First-principles data

crystal & space group & theory & remark & result \\
\hline
trigonal MnS$_2$O$_6$F$_2$ & #147 & r2SCAN+D3(BJ) & doubtful & harmonic mean of the directional hole effective masses 5.959 m_e \\
orthorhombic HgMg$_2$CdS$_3$Se & #38 & r²SCAN & - & harmonic mean of the directional hole effective masses 0.468 m_e; excess enthalpy over a mechanical mixture of Amm2 CdHg$_3$S$_3$Se and Amm2 CdMg$_3$S$_3$Se 6.671 meV per atom \\